## BaZn2O3 in Cmc21
DD-r2SCANH with spin-orbit coupling results
excess of the least direct gap over the band gap by DD-r2SCANH: 0.00 eV

## zircon (ZrSiO4)
DD-r2SCANH with spin-orbit coupling results
excess of the least direct gap over the band gap by DD-r2SCANH: 0.29 eV